DFT results

crystal, symmetry, case, functional, remark, electron effective mass [m_e]
AgLa5S8, I-4, -, GGA-PBEsol, -, 0.71
Al2Si2O7, Fd-3m, -, LDA, -, 0.38
MnTiHfSr3O9, P3m1, -, GGA-PBEsol, doubtful, 0.69
C8H8N2O2, C2/c, P = 1.5 GPa, r2SCAN+D4, -, 1.72
BiSbOSe2, Cmc21, with the lattice vectors of BiSbOS2, GGA-PBEsol, -, 0.31
WY6O12, R-3, uniaxial strain ε = +2% along [0001], TASK, doubtful, 7.47
anorpiment (As2S3), P-1, P = 2 GPa, mTASK, -, 0.73
BeHg3S4, Amm2, -, SOGGA11, -, 0.16
SeO3, Cmcm, P = 4 GPa, r2SCAN+D3(BJ), -, 0.54
Tl4HClBr2, P2/m, with the lattice vectors of Cs4HClBr2, GGA-PBEsol, doubtful, 0.63
GaInS3, P61, uniaxial strain ε = -1.5% along [0001], r²SCAN, -, 0.26
CuAl3In2Se8, P-4, -, GGA-PBEsol, -, 0.14